{"formula": "clean Cu(111)", "case": "reaction Hf(NEtMe)4 → C12H31HfN4* + H* (by C-H scission; Hf(NEtMe)4 = tetrakis(ethylmethylamido)hafnium) at a full inhibitor layer of butanethiol (bound by BuSH → C4H9S* + ½ H2; 6.1 per nm²), less one molecule per cell,, supercell area of 1.48 nm²", "xc": "r2SCAN+rVV10", "remark": "not checked against measurements; a surface atom is drawn up, over an unknown barrier", "reaction energy to the adsorbed products, relative to the separated reactants [eV]": 1.40}
{"formula": "the gas-phase ion-pair formation e⁻ + MoCl(NH2) → MoCl⁺ + NH2⁻ + e⁻", "xc": "ωB97M-V//ωB97X-D3(BJ)", "remark": "not checked against measurements", "thermodynamic threshold (T = 0 K) [eV]": 10.68}
{"formula": "ScCl_ad → Sc_ad + Cl_ad on Al3Sc (111) (Al/Sc termination)", "xc": "optB88-vdW//rev-vdW-DF2", "remark": "the same calculation in rev-vdW-DF2 missed its lab check; the saddle has no imaginary mode on a rigid slab", "activation energy (E_a) relative to the adsorbed reactant state [eV]": 1.01}
{"formula": "alpha-quartz SiO2", "sg": "P3221", "case": "erbium at the silicon position (Er_{Si})", "xc": "r2SCAN with HSE06 band edges + a polaron self-interaction correction", "remark": "this method missed its lab check on levels", "ZPL of the conduction-band-to-defect transition (initial charge state 0) [eV]": 5.26, "relaxation energy for electron capture in charge state 0 [eV]": 1.31, "⟨ħω⟩ (e⁻ capture, initial q = 0) [meV]": 83, "Huang–Rhys factor (lower bound) for electron capture in the 0 charge state": 15.8, "classical electron capture barrier for charge state 0 [eV]": 2.97, "PL FWHM (300 K, electron capture, initial charge 0) [eV]": 0.81}
{"formula": "amorphous InGaZnO4 of low density (4.75 g/cm³)", "case": "O atom (bonded to 1 Ga and 2 Zn at 1.77 to 1.96 Å), defect-free, quenched sample 7", "xc": "HSE06 on r2SCAN geometries", "remark": "such values missed their lab check; a learned potential made the glass", "nuclear quadrupole coupling constant C_Q of ¹⁷O [MHz]": -4.61}
{"formula": "a single Mo adatom on Pt(111)", "case": "unreacted with the surface", "xc": "RPBE", "remark": "the same calculation in r2SCAN+rVV10 missed its lab check", "binding energy relative to the free atom (positive = bound) [eV]": 4.30}
{"formula": "mono-F-terminated Si(100)-(2×1) (one F bonded to each dimer atom)", "case": "etch step (*Si)2GeF2 + F2(g) → (*Si)GeF3 + *SiF (F2 breaking the Ge-Si back bond; once the site has reacted with 1 F2; Ge in place of the reacting Si atom), cell area 1.18 nm²", "xc": "HSE06-D3(BJ)//r2SCAN+rVV10", "remark": "not checked against measurements", "energy change of reaction from isolated reactants to product, best site found [eV]": -6.56}
{"formula": "a-Si3N4 with 4.3 NH2/nm² and 4.3 NH/nm²", "case": "reaction NH2* + BuSH → SBu* + NH3 (BuSH = butanethiol), 1.16 nm² slab cell, gas phase at 10 Pa", "xc": "transition-state theory on HSE06-D3(BJ)//r2SCAN+rVV10", "remark": "r2SCAN+rVV10 missed its lab check on sticking probabilities; its edge-sharing tetrahedra may be unusually reactive; one patch of a glass that a learned potential made; the slab has a lower form", "Arrhenius E_a of the reaction from the adsorbed state at 250 °C [eV]": 1.09, "log10 of the first-order rate constant for reaction of the adsorbed species, in s⁻¹, at 250 °C": 1.1, "log10(k_rev/s⁻¹) at 250 °C": 0.9, "lg of the reactive collision probability at the surface at 250 °C": -8.7}
{"formula": "clean Ru(0001)", "case": "reaction C2H5S* → C2H4 + SH* at a full inhibitor layer of ethanethiol (bound by EtSH → C2H5S* + ½ H2; 6.3 per nm²), supercell area of 1.57 nm²", "xc": "r2SCAN+rVV10", "remark": "this method missed its lab check on layers' densities and losses", "reaction energy to the adsorbed products [eV]": 1.20, "E_rxn, separated final state [eV]": 1.49, "gaseous product desorption energy [eV]": 0.29}
{"formula": "La2Ir3Ge5", "sg": "Ibam", "case": "c < a < b setting", "xc": "r2SCAN meta-GGA", "cell length a [Å]": 10.263, "cell length b [Å]": 12.061, "cell parameter along the c axis [Å]": 6.125}
{"formula": "free-standing (-111) slab of monoclinic (P21/c) HfO2 with 5 cation layers", "case": "double-sided H2O adsorption, 5 per side per 44 Å² cell", "xc": "PBEsol on r2SCAN+rVV10 geometries", "remark": "the same calculation in r2SCAN+rVV10 missed its lab check", "γ_surf (mean of both faces, relative to the crystal and free H2O at 0 K) [J/m²]": -0.8, "adsorption energy per H2O relative to the bare film (negative if favorable) [eV]": -1.090}
{"formula": "SiMe3(NMe2) adsorbed on fluorinated α-Al2O3(0001), with 15.3 bridging F per nm²", "case": "coverage 0.73 per nm², intact", "xc": "r2SCAN+rVV10", "surface deformation energy [eV]": 0.01, "adsorbate strain energy (distortion/interaction analysis) [eV]": 0.02, "interaction energy of the deformed adsorbate and surface [eV]": -0.52, "E_c^nl contribution to E_ads [eV]": -0.38}
{"formula": "a parallel bilayer of MoS2 midway between AbA BcB and AbA CaC stacking", "case": "under a vertical pressure of 4 GPa, sites lettered from the bottom, anions in capitals", "xc": "DFT-LDA", "remark": "not checked against measurements", "stacking energy (enthalpy) relative to AbA BcB [meV per unit cell]": 46.56, "interlayer separation measured between the facing planes of atoms [Å]": 2.713}
{"formula": "3C-SiC", "sg": "F-43m", "case": "interstitial molybdenum (Mo_{i})", "xc": "r2SCAN with HSE06 band edges", "remark": "a lower state may be missing", "ZPL of the conduction-band-to-defect transition (initial charge state +2) [eV]": 1.20, "relaxation energy for electron capture in charge state +2 [eV]": 0.68, "⟨ħω⟩ (e⁻ capture, initial q = +2) [meV]": 56, "Huang–Rhys factor (lower bound) for electron capture in the +2 charge state": 12.2, "classical electron capture barrier for charge state +2 [eV]": 0.10, "PL FWHM (300 K, electron capture, initial charge +2) [eV]": 0.52}
{"formula": "perovskite SrTiO3 with 1 Ti replaced by Zr in a supercell of 4 formula units", "case": "(001)-oriented film under +2% biaxial strain, space group P1", "xc": "DFT-LDA", "remark": "not checked against measurements; for one orientation of the dopants", "elastic strain energy relative to the stress-free state [meV per formula unit]": 50.5, "avg. in-plane stress (tensile +, compressive −) [GPa]": 4.9}
{"formula": "ZnO", "case": "nitrogen at the oxygen position (N_{O}), charge +2, spin 1/2, about Cs symmetry, nucleus: Zn with 3 O at 1.95 to 1.96 Å and 1 N at 2.13 Å, 2.13 Å from the atom with the most spin, mean of 2 alike", "xc": "DD-PBE0 on HSE06 geometries", "remark": "this charge is never the stable one", "zinc-67 nuclear quadrupole coupling constant (NQCC) [MHz]": 21.6, "Voronoi spin population of the atom [electrons]": 0.037}
{"formula": "vacant Al site on the (101) surface of tetragonal D0_22 Al3Hf with Al termination", "case": "most stable termination, unreconstructed", "xc": "r2SCAN meta-GGA", "remark": "not checked against measurements", "Vineyard attempt frequency across [010] [THz]": 5.5, "abs(ν‡), imaginary mode at the transition state, across [010] [THz]": 1.6}
{"formula": "the gas-phase reaction Mg(iPr)2 → MgH(iPr) + propene", "xc": "transition-state theory on CCSD(T)//PBE0-D3(BJ)", "remark": "not checked against measurements", "log10 of the first-order rate coefficient at the high-pressure limit, in s⁻¹, at 200 °C": -1.9, "log10 of the first-order rate coefficient at the high-pressure limit, in s⁻¹, at 300 °C": 0.7, "log10 of the first-order rate coefficient at the high-pressure limit, in s⁻¹, at 400 °C": 2.6}
{"formula": "diffusion of the Ru self-interstitial along the Σ7 (321)[-111] symmetric tilt grain boundary in CsCl-type RuAl", "xc": "RPBE", "remark": "not checked against measurements", "ΔE_seg (reference: same defect in bulk RuAl, negative = segregation favored) [eV]": -3.24}
{"formula": "beta-Ga2O3", "sg": "C2/m", "case": "interstitial F, charge -1, no free-carrier scattering, averaged over directions", "xc": "HSE06 (partly with r2SCAN force constants) + T-matrix and Boltzmann transport", "remark": "the same calculation in r2SCAN missed its lab check on dopants that give free carriers; the defect's scattering is probably a little low", "defect concentration for a 10% reduction in lattice thermal conductivity at 300 K [cm^-3]": 8e+19}
{"formula": "transition state for gas-phase abstraction from MoO2F2 by atomic hydrogen to give MoO2F and HF", "case": "doublet PES", "xc": "ωB97X-D3(BJ)", "magnitude of the imaginary wavenumber [cm^-1]": 718, "Mo–H distance for the extra bond between the two reactants [Å]": 1.88, "MBO(Mo–H) for the additional bond between reactants 1 and 2": 0.51, "overall charge on the first reactant's atoms by Hirshfeld (stockholder) partitioning [e]": -0.09, "summed atomic spin populations Σρ_spin of the reactant 1 fragment": 0.69}
{"formula": "amorphous Si2N2O surface terminated with 1.7 NH2, 3.4 OH and 3.4 NH groups per nm²", "case": "reaction N-H* + SnCl4 → N-SnCl3* + HCl, 1.18 nm² slab cell, gas phase at 10 Pa", "xc": "transition-state theory on rev-vdW-DF2//r2SCAN+rVV10", "remark": "this method missed its lab check on sticking probabilities; a higher saddle may lie on the way; an upper limit; its edge-sharing tetrahedra may be unusually reactive; one patch of a glass that a learned potential made; the slab has a lower form", "log10(r_net / s⁻¹) per site at 150 °C, competing reactions neglected": 0.8, "log10(r_net / s⁻¹) per site at 250 °C, competing reactions neglected": 0.9, "log10(r_net / s⁻¹) per site at 350 °C, competing reactions neglected": 0.7, "log10(r_net / s⁻¹) per site at 450 °C, competing reactions neglected": 0.5}
{"formula": "a-InGaZnO (In:Ga:Zn = 4:1:1)", "case": "O atom (bonded to 3 In; 3.76 Å from the defect) at an O vacancy holding one H (charge -1; as H on metal; the missing O was bonded to 3 In and 1 Zn; nearest metals Ga at 1.7 Å, In at 1.7 Å, In at 2.5 Å, In at 2.9 Å and Zn at 3.2 Å)", "xc": "LAK on r2SCAN geometries", "remark": "such values missed their lab check; a learned potential made the glass; metals trap two of the electrons, and in HSE06 such forms are almost never as stable as charge +1", "nuclear quadrupole coupling constant C_Q of ¹⁷O [MHz]": 5.46}
{"formula": "free-standing (110) slab of monoclinic (P21/c) ZrO2 with 3 cation layers", "case": "unpassivated", "xc": "r2SCAN+rVV10", "remark": "not checked against measurements", "effective coordination number (ECN) in cation layer 1, counting from the face with higher E_vac": 5.2, "effective coordination number (ECN) in cation layer 2, counting from the face with higher E_vac": 6.3, "effective coordination number (ECN) in cation layer 3, counting from the face with higher E_vac": 4.4}
{"formula": "neutral F atom interacting with a neutral Re atom in vacuum", "case": "lowest state found, E(AB) − E(A) − E(B)", "xc": "scalar-relativistic Hartree-Fock", "remark": "not checked against measurements", "interaction potential at an internuclear distance of 0.2 Å [eV]": 10500.9, "interaction potential at an internuclear distance of 0.25 Å [eV]": 6455.5, "interaction potential at an internuclear distance of 0.3 Å [eV]": 4167.7, "interaction potential at an internuclear distance of 0.35 Å [eV]": 2767.8, "interaction potential at an internuclear distance of 0.4 Å [eV]": 1908.1, "interaction potential at an internuclear distance of 0.45 Å [eV]": 1358.2}
{"formula": "bare Mo(110)", "case": "reaction MoCp2H2 → MoH(C5H5)2* + H* (MoCp2H2 = bis(cyclopentadienyl)dihydridomolybdenum) at a full inhibitor layer of acetic acid (bound by AcOH → C2H3O* + O* + ½ H2; 3.9 per nm²), less one molecule per cell,, 1.54 nm² cell, gas at 10 Pa", "xc": "transition-state theory on r2SCAN+rVV10", "remark": "not checked against measurements; a higher saddle may lie on the way; an unconfirmed saddle; the inhibitors move aside, over an unknown barrier; with estimated vibrations", "Arrhenius E_a of the reaction from the adsorbed state at 250 °C [eV]": 0.69, "log10 of the first-order pre-exponential factor for reaction of the adsorbed species in s⁻¹ at 250 °C": 13.1, "log10 of the first-order rate constant for reaction of the adsorbed species, in s⁻¹, at 250 °C": 6.5, "log10(k_rev/s⁻¹) at 250 °C": 6.6, "lg of the reactive collision probability at the surface at 250 °C": 0.0}
{"formula": "neutral S atom interacting with a neutral Tc atom in vacuum", "case": "lowest state found, E(AB) − E(A) − E(B)", "xc": "scalar-relativistic PBE0", "remark": "not checked against measurements", "interaction potential at an internuclear distance of 0.25 Å [eV]": 7497.4, "interaction potential at an internuclear distance of 0.3 Å [eV]": 4932.6, "interaction potential at an internuclear distance of 0.35 Å [eV]": 3436.6, "interaction potential at an internuclear distance of 0.4 Å [eV]": 2430.3, "interaction potential at an internuclear distance of 0.45 Å [eV]": 1730.2, "interaction potential at an internuclear distance of 0.5 Å [eV]": 1265.0}
{"formula": "Al3Zr", "sg": "I4/mmm", "case": "aluminum vacancy (V_{Al}), ZrAl3 prototype, Wyckoff site with 4 equivalent positions per conventional cell, site symmetry -4m2", "xc": "r2SCAN + dilute-defect thermodynamics with r2SCAN vibrations", "remark": "this method missed its lab check on diffusion in compounds", "log10 c_eq (per lattice site) at 400 °C, stoichiometric composition": -16.1, "log10 c_eq (per lattice site) at 400 °C, Al-rich by 0.2 at.%": -19.0, "log10 c_eq (per lattice site) at 400 °C, Zr-rich by 0.2 at.%": -13.7}
{"formula": "cubic diamond (C)", "case": "substitutional antimony impurity (Sb_{C}), uncharged, spin moment 1 μ_B per defect, 1e20 defects per cm³", "xc": "HSE06 (partly with r2SCAN force constants) + T-matrix and Boltzmann transport", "remark": "the same calculation in r2SCAN missed its lab check; leaves out scattering by the defect's spin or reorientation; rough, as its electronic state depends on the k-points; the force constants are rough", "lattice thermal conductivity at 300 K with defect scattering from the mass difference only [W/(m·K)]": 563, "κ_L (300 K, defect IFC perturbation only) [W/(m·K)]": 725}
{"formula": "wurtzite BeO", "case": "hydrogen at the oxygen position (H_{O}), BTE-RTA, T = 300 K, n_def = 1 × 10^20 cm^-3, charge q = -1, H relaxed into a vacancy–H_i-like complex, phonon–electron scattering omitted", "xc": "r2SCAN + T-matrix and Boltzmann transport", "remark": "this method missed its lab check on dopants that give free carriers; the defect's scattering is probably a little low", "vibrational frequency below which modes carry 50% of the phonon heat flux [THz]": 7.6, "mean free path below which phonons carry 50% of the heat [nm]": 40}
{"formula": "amorphous WO3 with 4.1 OH/nm² (model of the native oxide on W)", "case": "reaction O-H* + Mo(C6H6)2 → O-Mo(C6H6)(C6H6·H)*, supercell area of 1.46 nm²", "xc": "r2SCAN+rVV10", "remark": "this method missed its lab check on barriers; a lower path may exist; a spin crossing wasn't calculated; an electron probably moves on adsorption; may be too low, as electrons probably enter the slab's coarsely sampled conduction band; one patch of a glass that a learned potential made; the adsorbed molecule is an ion; the path was followed in a higher electronic state", "activation energy from the adsorbed state [eV]": 1.25}
{"formula": "a-InGaO (In:Ga = 2:1)", "case": "In atom (bonded to 6 O; 2.71 Å from the defect) at interstitial H (charge +1; as a hydroxyl; nearest metals In at 2.4 Å, In at 2.6 Å, In at 2.7 Å, In at 2.7 Å and Ga at 2.9 Å)", "xc": "r2SCAN meta-GGA", "remark": "not checked against measurements; a learned potential made the glass; without the cell's charged background, about 0.2 eV higher per unit of positive charge; with the core hole its sign may differ", "In 1s XPS binding energy shift (initial-state approximation) referenced to the mean of all In sites in the defect-free film [eV]": 0.12, "initial-state contribution to the In 1s binding energy shift, referenced to the same atom with no defect present [eV]": 0.35}